Calculated properties

According to r²SCAN, FeGaMo2N [P4/mmm, no. 123] has an unscreened Drude plasma frequency ħω_p of 4.56 eV, a lowest unscreened intraband plasma energy over electric-field directions of 3.26 eV, a lowest volume plasmon energy Ep of 14.68 eV, a solar absorptance of an opaque sample of 40 %, a luminous transmittance of a 10 nm thick film of 17 % and a hyperbolic window width of 0.00 eV.
At the r²SCAN level, Ba2GePd3Sn4 [P-4m2, no. 115] shows a V/N of 25.0 A^3/atom.
According to r²SCAN, AgBi6O20P4 [P-1, no. 2] has an Ag 4d PDOS per atom integrated over occupied states of 9.4, a centre of gravity of the occupied Ag 4d states with respect to the top of the valence band of -2.58 eV, a Bi 6s PDOS per atom integrated over occupied states of 1.8, a centre of gravity of the occupied Bi 6s states with respect to the top of the valence band of -8.06 eV, a Bi 6p PDOS per atom integrated over occupied states of 1.3 and a centre of gravity of the occupied Bi 6p states with respect to the top of the valence band of -3.84 eV.
At the r²SCAN+rVV10 level, Sn-119 Mossbauer data on Cs3PaS6Sn2 [C2/m, no. 12] shows a Sn isomer shift relative to CaSnO3 or SnO2 of 3.93 mm/s, a quadrupole splitting ΔEQ of Sn of 0.06 mm/s, a Vzz at the Sn nucleus of -0.64 ×10²¹ V/m² and a (Vxx − Vyy)/Vzz at the Sn site of 0.90.
According to r²SCAN, Y2CoGe [Amm2] has a plasma frequency of 2.32 eV, a Fermi velocity vF (rms) of 2.76 ×10⁵ m/s, a product of resistivity and mean free path of 27.4 ×10⁻¹⁶ Ω m², a minimum plasma frequency of 1.57 eV, a largest intraband plasma frequency of 2.73 eV and a resistivity scaling figure of merit ρλ for the best axis of 21.5 ×10⁻¹⁶ Ω m².
According to r²SCAN, B2F8Sr [C2/m, no. 12] has a stiffness coefficient c46 of -4.1 GPa.
At the r²SCAN+U level, Ba3Fe2O9Ti [P6_3mc, no. 186] shows a Vzz at the Ti nucleus of 0.30 ×10²¹ V/m², a (Vxx − Vyy)/Vzz at the Ti site of 0.00, a Ti quadrupolar coupling constant CQ (absolute value) of 1.78 MHz and a frequency of the uppermost Ti NQR line of 0.382 MHz.
According to HSE06, C16H11AgN4O3 [P-1, no. 2] has a theoretical min. direct gap of 2.41 eV and a theoretical band gap with SOC of 2.40 eV.
According to r²SCAN+rVV10, InBr2 [Pnna] has a me* of 0.71 mₑ.
At the r²SCAN level, AcLaRh4 [F-43m, no. 216] shows a V/N of 19.2 A^3/atom.
At the r²SCAN level, Mg5Pt6Sb [Immm] shows a formation energy of -0.79 eV atom⁻¹.
At the r²SCAN level, CuIn4S8Sn [R3m, no. 160] shows an optical dielectric constant (real part, 633 nm) of 7.4 and an optical dielectric constant (imaginary part, 633 nm) of 2.2.
At the r²SCAN level, GeMgSr [Pnma, no. 62] shows a distance to the convex hull of 11 meV per atom, a cohesive energy of the solid of 3.09 eV atom⁻¹ and a calculated density of 3.96 g/cm³.
At the r²SCAN level, Fe3Ni6Zn [P2_1/m, no. 11] shows a Fe 3d projected DOS at the Fermi level (states/eV per Fe atom) of 0.60, a Ni 3d projected DOS at the Fermi level (states/eV per Ni atom) of 0.50 and a Zn 3d projected DOS at the Fermi level (states/eV per Zn atom) of 0.013.
According to r²SCAN, GaNaO6Te2 [Pbca, no. 61] has an electron DOS effective mass of 0.62 mₑ, an effective DOS Nc (T = 300 K) of 1.2e+19 cm⁻³, an energy separation to the next conduction band of 0.07 eV, a hole effective mass of 3.9 mₑ, a hole density-of-states effective mass of 5.4 mₑ and a VB effective density of states at room temperature of 3.2e+20 cm⁻³.
At the r²SCAN level, Al2Nb3Ti3 [Pmmm, no. 47] shows a formation energy of -0.26 eV atom⁻¹.